Simulation summary

Crystal & Space group & Case & Theory & N(E) within ~0.4 eV of EF [states/eV per atom] \\
\hline
orthorhombic MoWTaN₃ & Pmn2₁ & neutral missing N atom (next to 2 Mo, 3 Ta and 1 W), 24-atom cell & WC & 0.399 \\
orthorhombic Ir₃RuO₈ & Cmmm & F atom occupying an O lattice site (site 3 of 3), 6.25% F & DFT-LDA & 0.494 \\
orthorhombic CrB₄ & Immm & - & rSCAN & 0.120 \\
tetragonal Ru₂LuSi₂ & I4/mmm & - & DFT-LDA & 0.488 \\